Q: What does r2SCAN+rVV10 give for the reaction [C5H7O2]* + WF6 → F* + [C5H7O2]WF5 at a full inhibitor layer of acetylacetone (enol) (bound by Hacac + NH2* → C5H7O2* + NH3; 3.4 per nm²) on amorphous Si3N4 with 4.3 NH2 and 4.3 NH per nm² (1.16 nm² cell) (remark: not checked against measurements; a higher saddle may lie on the way; an unconfirmed saddle; its edge-sharing tetrahedra may be unusually reactive; one patch of a glass that a learned potential made; the slab has a lower form)?
A: The TS energy relative to separated reactants is 2.55 eV and the activation energy Ea referenced to the adsorbed state is 2.88 eV.

Task: estimate the r2SCAN+rVV10 result for Ne/1H-WS2 (one Ne atom, free-standing monolayer, one top-side V_S) (at the transition state for permeation).
Answer: guest harmonic frequency ω (highest mode, sheet held rigid) 498 cm-1, 2nd highest guest harmonic frequency in the rigid-sheet approximation 473 cm-1 and real wavenumber along the path with the sheet held still 161 cm-1

Task: estimate the DFT (PBEsol) result for monoclinic (P21/c) Hf0.5Zr0.5O2 with Ti on 6.25% of the cation sites (clamped to the polar phase's (111) plane at +2% biaxial strain, in its own lowest orientation, one quasi-random Hf15Zr15Ti2O64 cell) (remark: not checked against measurements).
Answer: calculated electronic band gap (counting any defect levels) 3.2 eV

Task: estimate the ωB97M-V/SMD//B3LYP-D4 result for transition state 1 in the aqueous-phase Ta–O scission of the Ta2O5 model cluster TaO(OH)2-OTaO(OH)2 by HCl (3 further explicit waters, etchant at 1 mol/L, its parts already together, a path on which the metal first binds the new group; at this point: Ta-Cl forms).
Answer: Ta–O(leaving group) Wiberg bond index 0.51, partial charge on the central Ta from IAO population analysis 1.94 e, IAO charge on the leaving O -0.81 e and Ta-Cl Wiberg bond order (forming bond) 0.06